Computed values

Crystal	Symmetry	Functional	Result
MnWF6	R-3	r2SCAN+U	magnetic ordering (Curie) temperature 50 K; mean-field ordering temperature 69 K; Weiss constant θ -49 K; magnon bandwidth W 18 meV; spin-wave stiffness coefficient 58 meV Å²; exchange stiffness coefficient 0.61 pJ/m
2H-CuScO2	-	r2SCAN shifted to the HSE06 gap	ordinary index no at 589 nm (E ⊥ c) 2.36; refractive index for 589 nm light polarised parallel to the c-axis 2.16
Ti4CN	P2/m	r2SCAN	volume-normalised absorption cross-section of a small spherical particle in water over 400–700 nm 15 μm²/μm³; volume-normalised absorption cross-section of a small spherical particle in water over 700–1350 nm 6.0 μm²/μm³
Sr2ScPt7P3	I-4m2	r2SCAN	real part of the dielectric function at 633 nm -2.3; absorptive part ε2 of the complex permittivity for 633 nm light 19